Calculated properties

Q: What does MACE-MPA-0 (machine-learned potential) give for Ba$_5$Ga (P4/mmm) (remark: without LO-TO splitting)?
A: The highest zone-center phonon frequency is 102 cm-1.

Task: estimate the N12 result for Sc$_3$InAl$_2$N$_6$ (Pmmm).
Answer: formation energy -1.05 eV/atom

Q: What does rVV10 give for PdSe$_2$Br$_2$Cl$_4$ (P$\bar{1}$) (P = 6 GPa)?
A: The volume is 22.6 Å³/atom.

Q: What does PET-MAD-S 1.6 (machine-learned potential) give for Ag2HgSiSSe3 (Cm)?
A: The formation energy is -0.35 eV/atom.

Task: estimate the SevenNet-l3i5 (machine-learned potential) result for Cu$_2$TlAlS$_4$ (I$\bar{4}$).
Answer: formation energy -0.53 eV/atom

Task: estimate the HSE06+D3(BJ) result for Hf$_3$TaS$_6$Te$_2$ (C2/m).
Answer: density of states within about 0.4 eV of the Fermi level 0.285 states/eV per atom

Task: estimate the r2SCAN result for Ta$_2$CAs (R3m).
Answer: phonon-limited resistivity at 300 K 22.6 μΩ cm

Task: estimate the r2SCAN result for Ti$_3$InN (Pm$\bar{3}$m) (biaxial ε$_∥$ = -2%, (001) plane).
Answer: calculated band gap 0.00 eV